We ran r2SCAN on cleavage along a (111) plane doped with V at Al sites in Al (space group Fm3̄m) (1 V per 4 primitive in-plane unit cells (planar density 3.63 × 10¹⁴ cm⁻²), electrically neutral cell, fracture plane between layers initially 2.30 Å apart) and found that its energy per unit area to pull the two half-crystals rigidly apart by 2.2 Å is 1.899 J m⁻² and its rigid separation energy in the large-separation limit is 2.124 J m⁻².
We ran r2SCAN on cleavage along a (111) plane doped with Bi at Cu sites in Cu (space group Fm3̄m) (1 Bi per 4 primitive in-plane unit cells (planar density 4.52 × 10¹⁴ cm⁻²), electrically neutral cell, fracture plane between layers initially 2.06 Å apart) (remark: the guests by themselves already part the crystal) and found that its energy per unit area to pull the two half-crystals rigidly apart by 0.25 Å is 0.079 J m⁻², its energy per unit area to pull the two half-crystals rigidly apart by 0.45 Å is 0.195 J m⁻², its energy per unit area to pull the two half-crystals rigidly apart by 0.53 Å is 0.245 J m⁻², its energy per unit area to pull the two half-crystals rigidly apart by 0.65 Å is 0.321 J m⁻², its energy per unit area to pull the two half-crystals rigidly apart by 0.9 Å is 0.466 J m⁻² and its energy per unit area to pull the two half-crystals rigidly apart by 1.4 Å is 0.686 J m⁻².
When cleavage on the (01-12) plane of Ru (space group P63/mmc) (cut between atomic planes 0.53 Å apart) is calculated with r2SCAN, the energy per unit area to pull the two half-crystals rigidly apart by 1.05 Å is 3.673 J m⁻², the energy per unit area to pull the two half-crystals rigidly apart by 1.4 Å is 4.707 J m⁻², the energy per unit area to pull the two half-crystals rigidly apart by 1.9 Å is 5.714 J m⁻², the energy per unit area to pull the two half-crystals rigidly apart by 2.6 Å is 6.466 J m⁻², the energy per unit area to pull the two half-crystals rigidly apart by 3.6 Å is 6.873 J m⁻² and the rigid separation energy in the large-separation limit is 7.024 J m⁻².